Simulation summary

When a Zn atom (bonded to 5 O at 1.97 to 2.48 Å) in amorphous gallium-zinc oxide (1:1 Ga:Zn) (defect-free, melt-quenched sample 7) is calculated with r2SCAN with semicore states (remark: such values missed their lab check; a learned potential made the glass; the sign means little, as η is near 1), the ⁶⁷Zn NMR quadrupolar coupling parameter C_Q is 14.9 MHz.
When a Zn atom (bonded to 4 O; 4.00 Å from the defect) at an O vacancy (charge +2; the missing O was bonded to 1 Ga and 2 Zn; nearest metals Zn at 1.8 Å, Ga at 2.4 Å, Zn at 2.5 Å, Zn at 2.7 Å and Ga at 2.8 Å) in In-Ga-Zn oxide (amorphous, 1:3:6 metal atomic ratio) is calculated with HSE06 on r2SCAN geometries (remark: such values missed their lab check; a learned potential made the glass; includes a lasting rearrangement of the glass), the ⁶⁷Zn NMR quadrupolar coupling parameter C_Q is -24.5 MHz.
When a Zn atom (neighbours O at 1.95, 2.00, 2.14 and 2.19 Å; H at 1.65 Å; nearest metal Zn at 2.79 Å; 1.65 Å from the defect) at interstitial H (charge -1; as H on metal; nearest metals Zn at 1.7 Å, Zn at 1.8 Å, Zn at 2.4 Å, Zn at 3.0 Å and Zn at 3.3 Å) in amorphous indium-zinc oxide (1:3 In:Zn) is calculated with HSE06 on r2SCAN geometries (remark: such values missed their lab check; a learned potential made the glass; it may ionize in a larger cell; usually not the lowest form at this charge), the ⁶⁷Zn NMR quadrupolar coupling parameter C_Q is 8.6 MHz and the η_Q is 0.49.
When a Zn atom (bonded to 4 O at 1.94 to 2.02 Å) in In-Ga-Zn oxide (amorphous, 2:1:3 metal atomic ratio) (defect-free, melt-quenched sample 3) is calculated with r2SCAN with semicore states (remark: such values missed their lab check; a learned potential made the glass), the ⁶⁷Zn NMR quadrupolar coupling parameter C_Q is 22.4 MHz.
We ran HSE06 on r2SCAN geometries on a Zn atom (bonded to 4 O; 2.74 Å from the defect) at an O vacancy with one H 2.9 Å away (charge -1; as H on metal; the missing O was bonded to 3 Ga; the metals nearest to the vacant site are Ga at 1.5 Å, Ga at 1.6 Å, Ga at 2.1 Å, Ga at 3.1 Å and Ga at 3.5 Å) in amorphous Ga-Zn oxide (Ga:Zn = 5:1) (remark: such values missed their lab check; a learned potential made the glass; metals trap two of the electrons) and found that its ⁶⁷Zn NMR quadrupolar coupling parameter C_Q is 21.3 MHz.
We ran HSE06 on r2SCAN geometries on a Zn atom (bonded to 4 O; to 5 O without the defect; 2.59 Å from the defect) at an O vacancy holding one H (charge -1; as H on metal; the missing O was bonded to 1 In, 1 Ga and 2 Zn; nearest metals Ga at 1.9 Å, Zn at 2.1 Å, In at 2.4 Å, Zn at 2.6 Å and In at 3.3 Å) in In-Ga-Zn oxide (amorphous, 1:1:4 metal atomic ratio) (remark: such values missed their lab check; a learned potential made the glass; it may ionize in a larger cell; metals trap two of the electrons, and in HSE06 such forms are almost never as stable as charge +1) and found that its ⁶⁷Zn NMR quadrupolar coupling parameter C_Q is 17.1 MHz.
When a Zn atom (bonded to 4 O at 1.93 to 2.03 Å) (the lower in coupling of 2 such) in amorphous In-Ga-Zn oxide (In:Ga:Zn = 2:1:2) (defect-free, quenched sample 6) is calculated with r2SCAN with semicore states (remark: such values missed their lab check; a learned potential made the glass), the ⁶⁷Zn NMR quadrupolar coupling parameter C_Q is -16.7 MHz.
When a Zn atom (bonded to 4 O; 2.45 Å from the defect) at interstitial H (charge +1; as a hydroxyl; nearest metals Zn at 2.4 Å, Zn at 2.4 Å, Zn at 2.5 Å, Zn at 2.5 Å and Zn at 2.7 Å) in amorphous gallium-zinc oxide (1:5 Ga:Zn) is calculated with HSE06 on r2SCAN geometries (remark: such values missed their lab check; a learned potential made the glass), the ⁶⁷Zn NMR quadrupolar coupling parameter C_Q is -19.6 MHz.
When a Zn atom (bonded to 4 O at 1.89 to 2.17 Å) in amorphous In-Zn oxide (In:Zn = 2:1) (defect-free, quenched sample 7) is calculated with LAK on r2SCAN geometries (remark: such values missed their lab check; a learned potential made the glass; the sign means little, as η is near 1), the ⁶⁷Zn NMR quadrupolar coupling parameter C_Q is 28.2 MHz.
When a Zn atom (bonded to 5 O; 3.43 Å from the defect) at interstitial H (charge -1; as a hydroxyl; nearest metals Zn at 2.4 Å, Zn at 2.6 Å, Zn at 2.7 Å, Zn at 2.9 Å and Zn at 3.0 Å) in amorphous indium-zinc oxide (1:5 In:Zn) is calculated with LAK on r2SCAN geometries (remark: such values missed their lab check; a learned potential made the glass; it may ionize in a larger cell; metals trap two of the electrons, and in HSE06 such forms are almost never as stable as charge +1), the ⁶⁷Zn NMR quadrupolar coupling parameter C_Q is 11.3 MHz.
When a Zn atom (bonded to 4 O; 3.59 Å from the defect) at an O vacancy with one H 3.7 Å away (charge -1; as H on metal; the missing O was bonded to 2 In and 2 Zn; the metals nearest to the vacant site are Zn at 1.8 Å, In at 2.0 Å, Zn at 2.3 Å, In at 2.7 Å and In at 3.4 Å) in In-Ga-Zn oxide (amorphous, 5:1:6 metal atomic ratio) is calculated with LAK on r2SCAN geometries (remark: such values missed their lab check; a learned potential made the glass; it may ionize in a larger cell; metals trap two of the electrons, and in HSE06 such forms are almost never as stable as charge +1), the ⁶⁷Zn NMR quadrupolar coupling parameter C_Q is -12.1 MHz.
When a Zn atom (bonded to 4 O; 3.80 Å from the defect) at interstitial H (charge +1; as a hydroxyl; nearest metals Ga at 2.4 Å, Ga at 2.6 Å, In at 2.6 Å, Zn at 2.8 Å and In at 3.3 Å) in In-Ga-Zn oxide (amorphous, 1:4:1 metal atomic ratio) is calculated with r²SCAN (remark: such values missed their lab check; a learned potential made the glass; includes a lasting rearrangement of the glass), the ⁶⁷Zn NMR quadrupolar coupling parameter C_Q is -20.5 MHz and the η_Q is 0.66.